Compound  System  Theory  Remark  BDE(0 K) [eV]
gas-phase dissociation Mo(NtBu)2Br → Mo(NtBu)Br + NtBu  -  r2SCAN-D4//ωB97X-D3(BJ)  not checked against measurements  4.42
gas-phase dissociation InMe3(NMe3) → InMe3 + NMe3  -  r2SCAN-D4//ωB97X-D3(BJ)  not checked against measurements  0.82
gas-phase dissociation RhCp(CO)(N2) → RhCp(CO) + N2  -  PBE0-D3(BJ)//ωB97X-D3(BJ)  not checked against measurements; a ground state's spin is unsure  1.16
reaction ZrCl₂(NH₂)₂(g) → ZrCl(NH₂)₂(g) + Cl(g)  -  CCSD(T)//ωB97X-D3(BJ)  not checked against measurements  5.08
reaction TaF₂(NH₂)(g) → TaF(NH₂)(g) + F(g)  -  B2GP-PLYP-D3(BJ)//ωB97X-D3(BJ)  not checked against measurements; a ground state's spin is unsure; spin-contaminated  6.61
gas-phase dissociation Ru(CO)3(py) → Ru(CO)3 + pyridine  py: pyridine  PBE0-D3(BJ)//ωB97X-D3(BJ)  not checked against measurements  1.63
reaction MgFCl(g) → MgF(g) + Cl(g)  -  B2GP-PLYP-D3(BJ)//ωB97X-D3(BJ)  not checked against measurements  4.65
the gas-phase dissociation RuI2 → RuI + I  -  ωB97M-V//ωB97X-D3(BJ)  not checked against measurements; includes a large, rough spin-orbit shift  2.46
reaction AsH₂(SiH₃)(g) → AsH(SiH₃)(g) + H(g)  -  CCSD(T)//ωB97X-D3(BJ)  not checked against measurements  3.10
reaction Ir(SiH₃)(CO)₂(g) → Ir(SiH₃)(CO)(g) + CO(g)  -  ωB97M-V//ωB97X-D3(BJ)  not checked against measurements  1.95
gas-phase dissociation CrO2HEt → Cr(O)HEt + O  -  B2GP-PLYP-D3(BJ)//ωB97X-D3(BJ)  not checked against measurements; the double hybrid and the other functionals disagree; spin-contaminated  6.74
reaction OsI₃(g) → OsI₂(g) + I(g)  -  CCSD(T)//ωB97X-D3(BJ)  not checked against measurements  2.03
reaction SiFCl(g) → SiF(g) + Cl(g)  -  r2SCAN-D4//ωB97X-D3(BJ)  not checked against measurements  4.65
reaction Ge₂H₄(g) → GeH₂GeH(g) + H(g)  parent molecule: digermene  B2GP-PLYP-D3(BJ)//ωB97X-D3(BJ)  not checked against measurements  2.80
the gas-phase dissociation GeBr3I → GeBr2I + Br  -  CCSD(T)//ωB97X-D3(BJ)  not checked against measurements  3.02
gas-phase dissociation Si(OMe)3(OCH2CF3) → Si(OMe)3 + OCH2CF3  -  ωB97M-V//ωB97X-D3(BJ)  not checked against measurements  5.48